First-principles data

compound, space group, system, theory, remark, result
m-hafnium(IV) oxide, -, "nickel replacing hafnium, N↑ − N↓ equivalent to 2 μB at q = -2 and 1 μB at q = -3", DD-r2SCAN, such values missed their lab check, E_abs for electron photoemission to the conduction band from q = -3 (vertical) 2.00 eV
β-trisilicon tetranitride, No. 176, "hafnium replacing silicon, N↑ − N↓ equivalent to 1 μB at q = -1 and 0 μB at q = -2", DD-r2SCAN, such values missed their lab check, "E_abs for electron photoemission to the conduction band from q = -2 (vertical) 2.90 eV; vertical transition energy for radiative hole capture, initial charge state -2 4.06 eV"
monoclinic gallium sesquioxide, -, "carbon interstitial, N↑ − N↓ equivalent to 0 μB at q = +2 and 1 μB at q = +1", DD-r2SCAN, one charge is never the lowest (negative U); such values missed their lab check, E_abs for electron photoemission to the conduction band from q = +1 (vertical) 2.69 eV
hexagonal gallium mononitride, -, "antimony replacing gallium, N↑ − N↓ equivalent to 0 μB at q = +2 and 1 μB at q = +1", DD-r2SCAN, such values missed their lab check, "E_abs for electron photoemission to the conduction band from q = +1 (vertical) 1.82 eV; vertical transition energy for radiative hole capture, initial charge state +1 1.87 eV"
InGaZnO4, P2/m, "Au on Ga's site, with its cations ordered, net spin 0 μB at charge 0 and 1 μB at charge -1", DFT (r2SCAN), such energies were too low in their lab check, "E_abs for electron photoemission to the conduction band from q = -1 (vertical) 1.06 eV; vertical transition energy for radiative hole capture, initial charge state -1 0.73 eV"
alpha-quartz SiO2, P3221, "vacancy of Si, net spin 0 μB at charge -2 and 1 μB at charge -3", HISS, a lower electronic state was found; an unsure charge correction; such values missed their lab check, "E_abs for electron photoemission to the conduction band from q = -3 (vertical) 7.24 eV; vertical transition energy for radiative hole capture, initial charge state -3 1.74 eV"
diamond cubic Si, Fd-3m, "interstitial Cl, net spin 0 μB at charge +1 and 1 μB at charge 0", HISS, depends on the cell's size; such values missed their lab check, "E_abs for electron photoemission to the conduction band from q = 0 (vertical) 0.08 eV; vertical transition energy for radiative hole capture, initial charge state 0 1.34 eV; E_abs for hole photoemission to the valence band from q = +1 (vertical) 1.39 eV"
baddeleyite (zirconium(IV) oxide), -, "rhodium replacing zirconium, net spin moment: 1 μB for charge -4, 0 μB for charge -5, metastable defect configuration for charge -4", HISS, one charge is never the lowest (negative U); it has rearranged away from the named sites; a lower electronic state was found; such values missed their lab check, E_abs for electron photoemission to the conduction band from q = -5 (vertical) 1.92 eV